First-principles data

DFT-r2SCAN run on Rh3Cu3S8 (space group R-3m) finished: elastic constant (C11) = 159 GPa, elastic constant (C12) = 91.0 GPa, elastic constant (C13) = 91.4 GPa, elastic constant (C33) = 142 GPa, elastic constant (C44) = 25.8 GPa, elastic constant (C14) = -0.8 GPa
r2SCAN+rVV10 run on PtBa4 (space group P2/m) finished: elastic constant (C11) = 22.7 GPa, elastic constant (C12) = 6.9 GPa, elastic constant (C13) = 3.0 GPa, elastic constant (C22) = 28.1 GPa, elastic constant (C23) = 9.3 GPa, elastic constant (C33) = 19.6 GPa
DFT-r2SCAN run on CuPd6Se2 (space group Fmmm) finished: mean Bader charge (Pd) = -0.02 e, mean Bader charge (Cu) = 0.35 e, mean Bader charge (Se) = -0.11 e
r2SCAN+U run on FeLi3O4 (space group P2/c) finished: elastic constant (C11) = 196 GPa, elastic constant (C12) = 41.7 GPa, elastic constant (C13) = 46.2 GPa, elastic constant (C22) = 217 GPa, elastic constant (C23) = 46.9 GPa, elastic constant (C33) = 248 GPa
DFT-r2SCAN run on IrRuAcGe2 (space group I-4m2) finished: mean interband ε2 from 800 to 2500 nm = 18
r2SCAN+rVV10 run on C8H6Cl2CuN2 (space group C2/m) finished: distance to the next valence band of its spin = 0.00 eV
DFT-r2SCAN run on AlHf6P2 (space group P-62m) finished: nearest neighbours (Hf–Al) = 2.64 Å, nearest neighbours (Hf–P) = 2.69 Å
DFT-r2SCAN run on ScBaSi (space group P4/nmm) finished: interband ε2 (3 eV) = 11, interband ε2 (5 eV) = 5.9
DFT-r2SCAN run on Li4AlTcO6 (space group C2) finished: site moments (Tc) = 1.09 μB
DFT-r2SCAN run on CsPN2 (space group C2/c) finished: field gradient Vzz (N) = 4.68 ×10²¹ V/m², field gradient's asymmetry (N) = 0.41, quadrupole coupling size (N) = 2.31 MHz, highest NQR line (N) = 1.97 MHz
r2SCAN+rVV10 run on ULiRbS3 (space group Cmcm) finished: formation energy = -1.72 eV/atom
r2SCAN+rVV10 run on Pu2LaTl3S6 (space group C2/m) finished: mean Bader basin volume (Tl) = 30.7 Å³, mean Bader basin volume (La) = 21.2 Å³, mean Bader basin volume (Pu) = 20.6 Å³, mean Bader basin volume (S) = 29.3 Å³